DFT results

Compound	System	Functional	Remark	Lower limit of log10 of the uptake rate on Cu(111) over that on SiO2 (150 °C)	Lower limit of log10 of the uptake rate on Cu(111) over that on SiO2 (250 °C)	Lower limit of log10 of the uptake rate on Cu(111) over that on SiO2 (350 °C)	Upper limit of log10 of the uptake rate on Cu(111) over that on SiO2 (150 °C)	Upper limit of log10 of the uptake rate on Cu(111) over that on SiO2 (250 °C)	Upper limit of log10 of the uptake rate on Cu(111) over that on SiO2 (350 °C)
clean copper (111) versus OH-terminated amorphous SiO$_2$ (4.1 OH/nm²)	initial uptake of tetrakis(ethylmethylamido)hafnium after the inhibitor acetylacetone (enol) (100 Pa; a full layer wherever it stays), precursor pressure at the surface 10 Pa	transition-state theory on r²SCAN+rVV10 (no better than guessing on published processes)	this method missed its lab check on sticking probabilities; first steps on ideal surfaces, not a film's selectivity; one patch of a glass that a learned potential made; the limits are for a further step that takes 1 s or no time; the slab has a lower form; this approach missed its lab check on selectivity; uptake on Cu(111) may be too high; uptake on SiO2 may be too high	-14.0	-13.1	-12.2	-4.9	-5.5	-5.9